Calculated properties

## HfZrSn₂S₈, nanosheet
PBEsol results
IP: 6.56 eV